Computed values

Mg$_{8}$Mo$_{16}$NO$_{31}$ in Cm by r²SCAN+U → volume per atom 12.1 Å^3/atom